Task: estimate the PBEsol result for an isolated sheet of BiTeCl in P6_3mc, No. 186 (2 layers thick) (remark: doubtful).
Answer: electron affinity 4.15 eV

Q: What does r²SCAN+D4+SOC give for a CsIBr2(10-10) slab in R-3m, No. 166 (film 3.7 angstroms in thickness) (remark: doubtful: a label or description may not fit the structure that was computed)?
A: The electron affinity is 3.72 eV.